formula; symmetry; functional; result
PrAuSn; P6_3mc; r²SCAN; "nearest-neighbour Au–Sn distance 2.83 Å; nearest-neighbour Pr–Au distance 3.11 Å"
K2SnF6·H2O; Fddd; r²SCAN; CBM effective mass 0.74 m_0
Zr6RhSn; Pm-3; r²SCAN; enthalpy of formation -0.36 eV/atom
LiCe2Ag3S6; C2/m; r²SCAN; enthalpy of formation -1.22 eV/atom